gas-phase dissociative ionization e⁻ + Ta(NtBu)Br3 → TaBr3 + NtBu⁺ (rearranged) + 2 e⁻
functional: B2GP-PLYP-D3(BJ)//ωB97X-D3(BJ)
remark: not checked against measurements; a ground state's spin is unsure
E$_{th}$ (thermochemical, 0 K): 12.85 eV